DFT results

When HfZrTiS4Se2 (Cm) is calculated with PET-MAD-S 1.6 (machine-learned potential) (remark: doubtful: it includes the strain energy of another functional's geometry), the mixing energy relative to Hf2TiS4Se2 and Zr2TiS4Se2 in the Cm structure is -1.767 meV/atom.